According to DFT (r2SCAN), CV (#71) has a density of states within about 0.4 eV of the Fermi energy of 0.523 states/eV per atom.
At the r²SCAN+rVV10 level, substitutional Nb on the W site in HfN2W (#187) (11.1% Nb substitution) shows a density of states within about 0.4 eV of the Fermi energy of 0.125 states/eV per atom.
According to DFT-PBEsol, substitutional Ru on the Fe site (site 2 of 3) in Co2Fe6Ni3Pt (#38) (16.7% Ru substitution) (remark: doubtful) has a density of states within about 0.4 eV of the Fermi energy of 1.125 states/eV per atom.
At the DFT-PBEsol level, W2GeSi3 (Aem2) shows a density of states within about 0.4 eV of the Fermi energy of 0.148 states/eV per atom.
At the DFT (r2SCAN) level, a neutral vacant C site (site 2 of 3) in C5WZr4 (#166) (simulation box of 30 atoms) shows a density of states within about 0.4 eV of the Fermi energy of 0.263 states/eV per atom.
According to DFT-PBEsol, Mg2AgAu (P4/mmm) has a density of states within about 0.4 eV of the Fermi energy of 0.286 states/eV per atom.
According to DFT (LDA), substitutional Sb on the Mo site in CMoNNb (#156) (11.1% Sb substitution) has a density of states within about 0.4 eV of the Fermi energy of 0.399 states/eV per atom.
At the rev-vdW-DF2 level, substitutional Fe on the vanadium site in MoTaV4 (#216) (1 out of 16) (remark: doubtful: the average over energy may be far from the value at the Fermi level itself, and can even change the other way) shows a density of states within about 0.4 eV of the Fermi energy of 0.683 states/eV per atom.
According to DFT (r2SCAN), Al3CoCuNi (#5) has a density of states within about 0.4 eV of the Fermi energy of 0.399 states/eV per atom.
According to DFT-PBE, Ga4Sb3As (P-43m) has a density of states within about 0.4 eV of the Fermi energy of 0.044 states/eV per atom, a highest Gamma-point phonon wavenumber of the calculated cell of 218.2 1/cm and a mixing enthalpy with respect to F-43m GaAs and F-43m GaSb of 21.34 meV per atom.
At the DFT (LDA) level, a neutral Mg vacancy in MgIn2 (C2/m) (27-atom cell) shows a density of states within about 0.4 eV of the Fermi energy of 0.424 states/eV per atom.
At the DFT-PBE level, substitutional Al on the Ni site in NiSi4Ti (#166) (1 out of 4) shows a density of states within about 0.4 eV of the Fermi energy of 0.483 states/eV per atom.
According to LAK, C2NbSi (#156) has a density of states within about 0.4 eV of the Fermi energy of 0.287 states/eV per atom.
According to DFT (r2SCAN), substitutional P on the Se site (5-fold site) in MnSe3Th (#63) (16.7% P substitution) (remark: not the ground state; doubtful: it relaxed to a cell whose proportions differ from the given one's by over 8%) has a density of states within about 0.4 eV of the Fermi energy of 0.307 states/eV per atom, a spin polarization near the Fermi level of 88.40 %, a total magnetization of the cell of 9.01 μB and a maximum local spin moment of 4.232 μB.
At the DFT (LDA) level, an atomically thin sheet of Br2GaNiS2 shows a density of states within about 0.4 eV of the Fermi energy of 0.424 states/eV per atom and a maximum local spin moment of 0.000 μB.
According to PBE+D3(BJ), substitutional Al on the Mo site in MoO2S2W (#187) (biaxially strained by -1% in the ordered crystal's own (0001) plane, 1 out of 4) (remark: doubtful) has a density of states within about 0.4 eV of the Fermi energy of 0.273 states/eV per atom.
According to DFT-PBE, a neutral Ta vacancy in TiTaSi4 (Amm2) (30-atom cell) has a density of states within about 0.4 eV of the Fermi energy of 0.302 states/eV per atom.
At the r²SCAN+rVV10 level, neutral Mo on the Ta site (site 2 of 2) in MoS8Ta2Ti (#25) (simulation box of 24 atoms) shows a density of states within about 0.4 eV of the Fermi energy of 0.543 states/eV per atom.
At the revTPSS level, substitutional Si on the Al site in Ag2AlCu2 (#160) (25% Si substitution) shows a density of states within about 0.4 eV of the Fermi energy of 0.285 states/eV per atom.
According to DFT (LDA), substitutional Sb on the Sn site (site 3 of 4) in AgAuPd4Sn4 (#6) (12.5% Sb substitution) has a density of states within about 0.4 eV of the Fermi energy of 0.310 states/eV per atom.
According to DFT (r2SCAN), NiPtAs4 (P21/c) has a density of states within about 0.4 eV of the Fermi energy of 0.155 states/eV per atom.
According to PBE+D3(BJ), substitutional As on the Se site (site 1 of 3) in Pt2Se6Ti (#164) (1 out of 24) has a density of states within about 0.4 eV of the Fermi energy of 0.321 states/eV per atom.
According to PBE+D3(BJ), Mo3S6Se2Ta (#156) has a density of states within about 0.4 eV of the Fermi energy of 0.180 states/eV per atom.
At the PW91 level, a neutral Al-on-Pt antisite in IrPtAl2 (P4/mmm) (32-atom cell) shows a density of states within about 0.4 eV of the Fermi energy of 0.278 states/eV per atom.
According to DFT-PBEsol, Fe4GdSc (#216) (remark: not the ground state) has a density of states within about 0.4 eV of the Fermi energy of 1.042 states/eV per atom, a spin polarization near the Fermi level of -19.42 % and a maximum local spin moment of 6.649 μB.
At the DFT-PBE level, a neutral C vacancy (site 2 of 3) in Hf3W3C5 (Cm) (33-atom cell) shows a density of states within about 0.4 eV of the Fermi energy of 0.349 states/eV per atom.
At the SCAN level, NbO2 (#70) shows a density of states within about 0.4 eV of the Fermi energy of 0.240 states/eV per atom.
At the DFT (LDA) level, substitutional vanadium on the Ti site in C14 Laves phase Fe2Ti (25% V substitution) shows a density of states within about 0.4 eV of the Fermi energy of 1.342 states/eV per atom, a spin polarization near the Fermi level of -3.60 %, a total magnetization of the cell of 2.324 μB and a maximum local spin moment of 0.523 μB.
According to LAK, substitutional In on the Rh site in O4PtRh (#65) (1 out of 4) has a density of states within about 0.4 eV of the Fermi energy of 0.465 states/eV per atom.
At the DFT-PBE level, substitutional Ta on the Hf site (site 3 of 3) in Hf5N7Zr2 (#71) (20% Ta substitution) shows a density of states within about 0.4 eV of the Fermi energy of 0.326 states/eV per atom.
At the r²SCAN+rVV10 level, Mn substituting for W in W (Im-3m) (1 in 32) shows a density of states within about 0.4 eV of the Fermi energy of 0.427 states/eV per atom, a spin polarization near the Fermi level of 8.98 %, a total magnetization of the cell of 2.854 μB and a maximum local spin moment of 3.007 μB.
According to DFT-PBEsol, TiRuO4 (P-421m) has a density of states within about 0.4 eV of the Fermi energy of 0.492 states/eV per atom.